DFT results

## a free-standing (100) film of 8 cation layers cut from tetragonal (P42/nmc) Hf0.5Zr0.5O2, indexed on a 3.6 × 3.6 × 5.2 Å cell, Hf and Zr in alternate planes, with 1 × (O added as a peroxide) on each face per 37 Å² cell
r²SCAN+rVV10 results
remark: not checked against measurements; it may have no barrier to the lower form; only metastable
diagonal component of the surface stress tensor along the 5.18 Å cell edge (tension positive): -0.15 N/m
τ_⊥ (surface stress normal to the 5.18 Å cell edge, tension positive): 5.03 N/m
magnitude of the surface shear stress along the 5.18 Å cell edge: 0.04 N/m